First-principles data

Formula, System, Theory, Remark, Specific resistance added to the clean boundary's [fΩ m²], Specific resistance [fΩ m²], Mean electron reflection probability [%], Landauer conductance per area [×10¹⁵ S/m²]
chlorine-containing [1-10] symmetric tilt boundary Σ11(113) in bcc tungsten, "interstitial solute, N/A = 3.0 nm⁻²", r2SCAN + Landauer transport, this method missed its lab check on pure metals' clean boundaries; the solute changed the boundary's structure; the functionals differ widely on the added resistance; may not be converged, 0.54, 1.88, 61.7, 0.3280
cobalt at the Σ17 (410)[001] symmetric tilt grain boundary in fcc copper, "Cu-site substitution, solute areal density 1.26 nm⁻²", LDA + Landauer transport, the same calculation in r2SCAN missed its lab check on pure metals' clean boundaries; the functionals differ widely on the added resistance; what a magnetic solute adds depends strongly on the functional; may not be converged, 0.112, 0.237, 21.2, 0.8967
Ti impurity in a Σ7 [-111](321) symmetric tilt boundary of FCC Ir, "Ir-site substitution, solute areal density 3.62 nm⁻²", r2SCAN + Landauer transport, this method missed its lab check on pure metals' clean boundaries; the solute hardly binds there; the solute's site lies off the boundary plane; may not be converged, 0.117, 0.872, 63.6, 0.7293
MnP-type NiSi (011) twin boundary with Ru in place of Ni, number of solute atoms per unit GB area = 1.51 nm⁻², LAK + Landauer transport, the same calculation in r2SCAN missed its lab check on pure metals' clean boundaries; may not be converged, 0.2, 2.08, 53.8, 0.2582
S substituting for Al at the Σ5 (310)[001] symmetric tilt grain boundary in θ-CuAl2, number of solute atoms per unit GB area = 1.1 nm⁻², LAK + Landauer transport, the same calculation in r2SCAN missed its lab check on pure metals' clean boundaries; may include another fault beside the boundary; may not be converged, 0.193, 0.717, 39.5, 0.5508
Ti at the Σ13 (510)[001] symmetric tilt grain boundary in fcc Al, "substituting for Al, 2.46 solute atoms per nm²", LAK + Landauer transport, the same calculation in r2SCAN missed its lab check on pure metals' clean boundaries; may not be converged, 0.221, 0.526, 42.9, 0.8164
Sn substituting for Ti at the (113) twin boundary in C54 TiSi2, "2.79 solute atoms per nm², with a the shortest axis and c the longest", LAK + Landauer transport, the same calculation in r2SCAN missed its lab check on pure metals' clean boundaries; may not be converged, 0.88, 2.54, 60.5, 0.2384
Ru substituting for Co at the Σ3 (112)[1-10] symmetric tilt grain boundary in fluorite CoSi2, 0.96 solute atoms per nm², PBEsol + Landauer transport, the same calculation in r2SCAN missed its lab check on pure metals' clean boundaries; may not be converged, 0.11, 1.71, 58.3, 0.3409
Sc solute at the bcc Mo Σ13 (510)[001] STGB, "Mo-site substitution, solute areal density 3.95 nm⁻²", r2SCAN + Landauer transport, this method missed its lab check on pure metals' clean boundaries; may not be converged, 0.326, 0.914, 53.0, 0.5806
Ag at the Σ3(112)[1-10] symmetric tilt GB in fcc Rh, "Rh-site substitution, solute areal density 2.83 nm⁻²", PBEsol + Landauer transport, the same calculation in r2SCAN missed its lab check on pure metals' clean boundaries; may not be converged, 0.069, 0.454, 51.1, 1.125
substitutional Ti on the Ru site at the Σ7(321)[-111] symmetric tilt grain boundary in CsCl-type RuAl, number of solute atoms per unit GB area = 1.0 nm⁻², r2SCAN + Landauer transport, this method missed its lab check on pure metals' clean boundaries; may not be converged, -0.010, 1.11, 60.2, 0.5441
tin at a Σ7 (0001) twist boundary in hexagonal close-packed ruthenium, "Ru-site substitution, solute areal density 2.26 nm⁻²", PBEsol + Landauer transport, the same calculation in r2SCAN missed its lab check on pure metals' clean boundaries; the solute changed the boundary's structure; may not be converged, 0.314, 0.939, 61.2, 0.6511